1. monoclinic zirconium oxide (P2<sub>1</sub>/c), platinum incorporated on the zirconium sublattice, total spin moment of 0 μB in the 0 charge state and 1 μB in the -1 charge state: HISS (remark: one charge is never the lowest (negative U); such barriers missed their lab check, and real ones can be far lower) Marcus electron-capture barrier, q = 0 0.07 eV
2. bixbyite indium sesquioxide (Ia-3), nitrogen interstitial, total spin moment of 0 μB in the +3 charge state and 1 μB in the +2 charge state: HISS (remark: other motions may carry the capture; one vibration describes it poorly; such barriers missed their lab check, and real ones can be far lower) Marcus electron-capture barrier, q = +3 0.06 eV
3. orthorhombic disilicon dinitride oxide (Cmc2<sub>1</sub>), nickel incorporated on the silicon sublattice, total spin moment of 4 μB in the 0 charge state and 3 μB in the -1 charge state: r2SCAN (remark: the spin is unsure; such barriers missed their lab check, and real ones can be far lower) Marcus-theory energy barrier to hole capture, initial charge -1 0.03 eV
4. rutile titania, technetium incorporated on the titanium sublattice, total spin moment of 1 μB in the +2 charge state and 2 μB in the +1 charge state: r2SCAN (remark: depends on the cell's size; the host also self-traps holes; such barriers missed their lab check, and real ones can be far lower) Marcus-theory energy barrier to hole capture, initial charge +1 0.01 eV
5. cubic carbon (Fd-3m), substitutional platinum, net magnetization 0 μB (q = 0), 1 μB (q = -1), metastable geometry for q = -1: HSE06 (remark: the spin is unsure; such barriers missed their lab check, and real ones can be far lower) Marcus electron-capture barrier, q = 0 2.36 eV
6. alpha-quartz SiO2 (P3221), Mg on Si's site next to P on Si's site, net spin 1 μB at charge 0 and 0 μB at charge -1: DD-r2SCAN (remark: such barriers missed their lab check, and real ones can be far lower) Marcus-theory energy barrier to hole capture, initial charge -1 0.90 eV
7. aluminium nitride, vacancy–magnesium defect pair (V<sub>Al</sub>–Mg<sub>Al</sub>), total spin moment of 2 μB in the -2 charge state and 1 μB in the -3 charge state: HSE06 (remark: the pair isn't bound at some charges; such barriers missed their lab check, and real ones can be far lower) Marcus electron-capture barrier, q = -2 1.33 eV, Marcus-theory energy barrier to hole capture, initial charge -3 1.56 eV
8. elemental silicon, nickel–arsenic defect pair (Ni<sub>i</sub>–As<sub>Si</sub>), total spin moment of 0 μB in the +1 charge state and 1 μB in the 0 charge state: HISS (remark: the pair isn't bound at some charges; depends on the cell's size; such barriers missed their lab check, and real ones can be far lower) Marcus electron-capture barrier, q = +1 0.00 eV
9. HfZrO4 (Pc), F on O's site next to interstitial H, on the O site with 1 Hf + 2 Zr neighbours at a mean 2.11 Å, net spin 1 μB at charge -1 and 0 μB at charge -2: r2SCAN (remark: one charge is never the lowest (negative U); one vibration describes it poorly; from an extrapolated curve; such barriers missed their lab check, and real ones can be far lower) Marcus electron-capture barrier, q = -1 0.27 eV
10. monoclinic indium gallium zinc oxide (P2/m), vacancy–aluminum defect pair (V<sub>Ga</sub>–Al<sub>Ga</sub>), ordered cations, spin moment of 0 μB in the -1 charge state and 1 μB in the -2 charge state, with the -1 state in a metastable geometry: r2SCAN (remark: one charge is never the lowest (negative U); a lower electronic state was found; other motions may carry the capture; less sure for a partly filled level; such barriers missed their lab check, and real ones can be far lower) Marcus electron-capture barrier, q = -1 0.63 eV
11. h-boron nitride, boron vacancy, total spin moment of 2 μB in the -1 charge state and 1 μB in the -2 charge state: HSE06 (remark: other motions may carry the capture; one vibration describes it poorly; such barriers missed their lab check, and real ones can be far lower) Marcus electron-capture barrier, q = -1 0.06 eV
12. β-Ga2O3 (C2/m), Be on Ga's site next to a vacancy of O, on the Ga site with 4 O neighbours at a mean 1.84 Å and the O site with 3 Ga neighbours at a mean 1.91 Å, net spin 1 μB at charge 0 and 0 μB at charge -1, in a metastable form at charge -1: DD-r2SCAN (remark: one charge is never the lowest (negative U); the host also self-traps holes; from an extrapolated curve; such barriers missed their lab check, and real ones can be far lower) Marcus-theory energy barrier to hole capture, initial charge -1 1.22 eV